Computed values

* ZnSi₃C₂N₂ in No. 115: r²SCAN density 4.08 g/cm³, energy above competing phases 104 meV/atom, cohesive energy 5.61 eV/atom